DFT results

When gaseous Zr(NEtMe)4 (name: tetrakis(ethylmethylamido)zirconium (TEMAZ)) is calculated with binary-encounter-Bethe (BEB) theory on Hartree-Fock orbitals with an ωB97M-V threshold (remark: not checked against measurements; Hartree-Fock's electronic state may differ from DFT's), the total electron-impact ionization cross section at 50 eV is 43.1 Å², the total electron-impact ionization cross section at 70 eV is 46.0 Å², the total electron-impact ionization cross section at 100 eV is 45.0 Å², the total electron-impact ionization cross section at 200 eV is 35.8 Å², the total electron-impact ionization cross section at 500 eV is 21.0 Å² and the total electron-impact ionization cross section at 1000 eV is 12.8 Å².